Calculated properties

DFT-PBEsol predicts that LiHg₃(202̄1) (space group P6₃/mmc) has an E_surf of 0.5 J m⁻².

DFT (r2SCAN) gives Ru₅PtGa₆ (space group Immm) a shear modulus μ of 103 GPa and a tensile modulus of 268 GPa.

hybrid DFT (HSE06) predicts that Sr₂HfS₄ (space group Pbam) has a calculated E_gap of 2.4 eV.

DFT (r2SCAN) predicts that reidite-type hafnium silicate has a bulk modulus of 257 GPa.